According to r2SCAN meta-GGA, the (010) surface of Ti3InN (C2/m) (4.1 Å film) has an electron work function of 3.69 eV.
At the DFT (PBEsol) level, a (10-10)-oriented surface of La2RuCo3 (P63/mmc) (4.4 Å film) shows an electron work function of 2.42 eV.
According to DFT (PBEsol), a (0 0 1)-oriented surface of CaRhBi (Pnma) (15.9 Å film) (remark: doubtful: this method may have relaxed the cell to another structure than the given one) has an electron work function of 3.07 eV.
According to r2SCAN meta-GGA, a (1 0 0)-oriented surface of La2Cu2O5 (C2/m) (6.1 Å film) (remark: doubtful) has an electron work function of 4.38 eV.
At the DFT (PBEsol) level, a (1 1 0)-oriented surface of RuPt3 (P4/mmm) (3.9 Å film) shows an electron work function of 5.72 eV.
At the HSE12s level, the (001) surface of La4YSe5 (I4/m) (11.9 Å film) shows an electron work function of 2.36 eV.
According to r2SCAN+SOC, a (11-20)-oriented surface of Mg8ScPt6 (R-3) (7.7 Å film) has an electron work function of 3.99 eV.
According to HSE06 hybrid DFT, the (110) surface of Zr2CrZn (P4/mmm) (6.9 Å film) has an electron work function of 4.17 eV.
According to r2SCAN meta-GGA, a (100) film of SrZn2Al2 (about 8 Å thick (on the ordered crystal's own axes), with Si for the outermost Al) has an electron work function of 3.65 eV.
According to DFT (PBEsol), a (11-20) film of LiYbPb (about 10 Å thick, with Au for the outermost Li) has an electron work function of 3.98 eV.
At the vdW-DF-cx level, a (100) film of BaNiO2 (about 14 Å thick, with Se for the outermost O) (remark: doubtful) shows an electron work function of 3.50 eV.
According to HISS, a (0001)-oriented surface of Mg4NiCu2 (R-3m) (14.0 Å film) has an electron work function of 3.42 eV.
Experiment gives Ru (P63/mmc) a work function of 4.52 eV (mean of literature values, surface cleanliness less certain). According to DFT (PBEsol), a (10-11)-oriented surface of hcp Ru (P63/mmc) (4.1 Å film) has an electron work function of 5.07 eV.
At the mBEEF level, the (11-20) surface of SrPtPdO6 (P312) (7.8 Å film) shows an electron work function of 6.71 eV.
According to DFT (PBEsol), a (10-10)-oriented surface of Au5Al (P-62m) (4.3 Å film) (remark: doubtful: the k-mesh, or the interpolation on it, may be too coarse) has an electron work function of 5.04 eV.
According to optPBE-vdW, the (110) surface of Sc6As2S (C2/m) (14.1 Å film) has an electron work function of 3.59 eV.